rhombohedral LiBa₂Pt (#160)
functional: r2SCAN+rVV10
5p orbital population per Ba atom (occupied states): 6.0
Ba 5p-band center vs. E_F (occupied states): -14.27 eV
5d orbital population per Pt atom (occupied states): 9.5
Pt 5d-band center vs. E_F (occupied states): -2.88 eV

tetragonal Ca₂YAg₃ (#123)
functional: r2SCAN
4d orbital population per Y atom (occupied states): 2.3
Y 4d-band center vs. E_F (occupied states): -1.88 eV
4d orbital population per Ag atom (occupied states): 9.8
Ag 4d-band center vs. E_F (occupied states): -5.11 eV

orthorhombic CaGe₂O₅
functional: r2SCAN
4s orbital population per Ge atom (occupied states): 0.6
Ge 4s-band center vs. VBM (occupied states): -7.31 eV
4p orbital population per Ge atom (occupied states): 1.0
Ge 4p-band center vs. VBM (occupied states): -4.16 eV
2p orbital population per O atom (occupied states): 5.1
O 2p-band center vs. VBM (occupied states): -2.14 eV

HfZr3Bi2P2 (P3m1)
functional: r2SCAN
6p orbital population per Bi atom (occupied states): 3.6
Bi 6p-band center vs. E_F (occupied states): -2.72 eV
3p orbital population per P atom (occupied states): 3.7
P 3p-band center vs. E_F (occupied states): -4.16 eV

rhombohedral Li₃BaFeN₃ (#148)
functional: r2SCAN
5p orbital population per Ba atom (occupied states): 5.9
Ba 5p-band center vs. VBM (occupied states): -13.01 eV
3d orbital population per Fe atom (occupied states): 6.2
Fe 3d-band center vs. VBM (occupied states): -3.00 eV
2p orbital population per N atom (occupied states): 4.5
N 2p-band center vs. VBM (occupied states): -2.80 eV

Fr3IF2 (Immm)
functional: r2SCAN+rVV10
5p orbital population per I atom (occupied states): 5.7
I 5p-band center vs. VBM (occupied states): -0.27 eV
2p orbital population per F atom (occupied states): 5.8
F 2p-band center vs. VBM (occupied states): -1.19 eV

Mg3Zr2Ti2 (Cmmm)
functional: r2SCAN
4d orbital population per Zr atom (occupied states): 3.4
Zr 4d-band center vs. E_F (occupied states): -1.61 eV
3d orbital population per Ti atom (occupied states): 2.8
Ti 3d-band center vs. E_F (occupied states): -1.21 eV

hexagonal NbS₂ (#186)
functional: r2SCAN+rVV10
4d orbital population per Nb atom (occupied states): 4.0
3p orbital population per S atom (occupied states): 4.4
S 3p-band center vs. E_F (occupied states): -3.20 eV

RuIrTe4 (P2/m)
functional: r2SCAN
5p orbital population per Te atom (occupied states): 4.0
Te 5p-band center vs. E_F (occupied states): -4.67 eV

hexagonal Sc₄InAlN₂ (#187)
functional: r2SCAN
3d orbital population per Sc atom (occupied states): 1.6
Sc 3d-band center vs. E_F (occupied states): -2.33 eV
5s orbital population per In atom (occupied states): 1.2
In 5s-band center vs. E_F (occupied states): -5.23 eV
5p orbital population per In atom (occupied states): 2.3
In 5p-band center vs. E_F (occupied states): -2.33 eV

monoclinic Sr₂HfMoO₆ (#14)
functional: r2SCAN+U
5d orbital population per Hf atom (occupied states): 1.8
Hf 5d-band center vs. VBM (occupied states): -4.44 eV
4d orbital population per Mo atom (occupied states): 3.7
Mo 4d-band center vs. VBM (occupied states): -3.86 eV
2p orbital population per O atom (occupied states): 5.1
O 2p-band center vs. VBM (occupied states): -3.52 eV

trigonal InTiSbO₆ (#163)
functional: r2SCAN
5s orbital population per In atom (occupied states): 0.5
In 5s-band center vs. VBM (occupied states): -4.94 eV
5p orbital population per In atom (occupied states): 0.7
In 5p-band center vs. VBM (occupied states): -3.35 eV
3d orbital population per Ti atom (occupied states): 1.9
Ti 3d-band center vs. VBM (occupied states): -2.92 eV

tetragonal BaZnAm₂O₅ (#140)
functional: r2SCAN
5p orbital population per Ba atom (occupied states): 5.9
Ba 5p-band center vs. VBM (occupied states): -12.63 eV
3d orbital population per Zn atom (occupied states): 9.9
Zn 3d-band center vs. VBM (occupied states): -6.69 eV
6d orbital population per Am atom (occupied states): 1.2
Am 6d-band center vs. VBM (occupied states): -4.19 eV

cubic Zr₃ZnN (#221)
functional: r2SCAN
4d orbital population per Zr atom (occupied states): 3.0
Zr 4d-band center vs. E_F (occupied states): -2.21 eV
3d orbital population per Zn atom (occupied states): 9.9
Zn 3d-band center vs. E_F (occupied states): -7.08 eV
2p orbital population per N atom (occupied states): 4.1
N 2p-band center vs. E_F (occupied states): -5.30 eV

monoclinic AgGa₂Al₆ (#15)
functional: r2SCAN
4d orbital population per Ag atom (occupied states): 9.7
Ag 4d-band center vs. E_F (occupied states): -5.97 eV
4s orbital population per Ga atom (occupied states): 1.1
Ga 4s-band center vs. E_F (occupied states): -6.07 eV
4p orbital population per Ga atom (occupied states): 2.1
Ga 4p-band center vs. E_F (occupied states): -4.24 eV

monoclinic C₁₆H₁₄N₄O₄ (#14)
functional: r2SCAN+rVV10
2p orbital population per N atom (occupied states): 3.6
N 2p-band center vs. VBM (occupied states): -3.02 eV

tetragonal Ba₃Cu₂O₄F₂ (#139)
functional: r2SCAN+U
2p orbital population per F atom (occupied states): 5.8
F 2p-band center vs. VBM (occupied states): -4.36 eV

tetragonal Li₂YNpF₈ (#82)
functional: r2SCAN+U
2p orbital population per F atom (occupied states): 5.6
F 2p-band center vs. VBM (occupied states): -5.89 eV

TaRhB (Cmcm)
functional: r2SCAN
5d orbital population per Ta atom (occupied states): 3.8
Ta 5d-band center vs. E_F (occupied states): -3.54 eV
4d orbital population per Rh atom (occupied states): 8.2
Rh 4d-band center vs. E_F (occupied states): -2.85 eV
2p orbital population per B atom (occupied states): 2.6
B 2p-band center vs. E_F (occupied states): -5.09 eV

monoclinic Hf₂ZrNi₂Pd₂As₄ (#6)
functional: r2SCAN
4d orbital population per Pd atom (occupied states): 9.2
Pd 4d-band center vs. E_F (occupied states): -3.74 eV
4s orbital population per As atom (occupied states): 1.5
As 4s-band center vs. E_F (occupied states): -12.25 eV
4p orbital population per As atom (occupied states): 3.8
As 4p-band center vs. E_F (occupied states): -4.39 eV

rhombohedral Zr₃N₄ (#166)
functional: r2SCAN
4d orbital population per Zr atom (occupied states): 2.0
Zr 4d-band center vs. VBM (occupied states): -3.87 eV
2p orbital population per N atom (occupied states): 4.1
N 2p-band center vs. VBM (occupied states): -3.23 eV

orthorhombic MnInF₃ (#40)
functional: r2SCAN+U
2p orbital population per F atom (occupied states): 5.7
F 2p-band center vs. VBM (occupied states): -4.91 eV

orthorhombic Hg₂ZnO₃ (#36)
functional: r2SCAN
5d orbital population per Hg atom (occupied states): 9.9
Hg 5d-band center vs. E_F (occupied states): -5.40 eV
3d orbital population per Zn atom (occupied states): 9.9
Zn 3d-band center vs. E_F (occupied states): -4.67 eV
2p orbital population per O atom (occupied states): 5.2
O 2p-band center vs. E_F (occupied states): -2.88 eV

tetragonal ZrFeRu₂C (#123)
functional: r2SCAN
2p orbital population per C atom (occupied states): 3.3
C 2p-band center vs. E_F (occupied states): -5.70 eV

monoclinic Na₄MnTeO₆ (#5)
functional: r2SCAN+U
3d orbital population per Mn atom (occupied states): 5.2
Mn 3d-band center vs. VBM (occupied states): -2.38 eV
5s orbital population per Te atom (occupied states): 0.7
Te 5s-band center vs. VBM (occupied states): -10.12 eV
5p orbital population per Te atom (occupied states): 1.3
Te 5p-band center vs. VBM (occupied states): -6.12 eV

Nb12CuSn3 (Pmmm)
functional: r2SCAN
5p orbital population per Sn atom (occupied states): 2.8
Sn 5p-band center vs. E_F (occupied states): -3.31 eV

monoclinic KZnNpO₅ (#15)
functional: r2SCAN
3p orbital population per K atom (occupied states): 6.0
K 3p-band center vs. VBM (occupied states): -11.19 eV
3d orbital population per Zn atom (occupied states): 9.9
Zn 3d-band center vs. VBM (occupied states): -4.74 eV
6d orbital population per Np atom (occupied states): 1.7
Np 6d-band center vs. VBM (occupied states): -3.35 eV

monoclinic Mg₂Ag₅Au₅ (#12)
functional: r2SCAN
4d orbital population per Ag atom (occupied states): 9.9
Ag 4d-band center vs. E_F (occupied states): -4.96 eV
5d orbital population per Au atom (occupied states): 9.8
Au 5d-band center vs. E_F (occupied states): -4.56 eV

rhombohedral BaCa₂Zn₂Sn₂ (#166)
functional: r2SCAN
5p orbital population per Sn atom (occupied states): 4.2
Sn 5p-band center vs. E_F (occupied states): -2.24 eV

cubic Cs₂LiAsBr₆ (#225)
functional: r2SCAN+rVV10
5p orbital population per Cs atom (occupied states): 6.0
Cs 5p-band center vs. VBM (occupied states): -6.66 eV
4s orbital population per As atom (occupied states): 2.0
As 4s-band center vs. VBM (occupied states): -9.41 eV
4p orbital population per As atom (occupied states): 2.4
4p orbital population per Br atom (occupied states): 5.5

LaGa2Sn2 (Cmcm)
functional: r2SCAN
4p orbital population per Ga atom (occupied states): 1.9
Ga 4p-band center vs. E_F (occupied states): -3.99 eV
5s orbital population per Sn atom (occupied states): 1.5
Sn 5s-band center vs. E_F (occupied states): -6.87 eV
5p orbital population per Sn atom (occupied states): 2.4
Sn 5p-band center vs. E_F (occupied states): -2.41 eV

monoclinic Ag₇Te₂Se₂ (#8)
functional: r2SCAN
4d orbital population per Ag atom (occupied states): 9.8
Ag 4d-band center vs. E_F (occupied states): -4.00 eV
5s orbital population per Te atom (occupied states): 1.9
Te 5s-band center vs. E_F (occupied states): -11.24 eV
5p orbital population per Te atom (occupied states): 4.7
Te 5p-band center vs. E_F (occupied states): -2.56 eV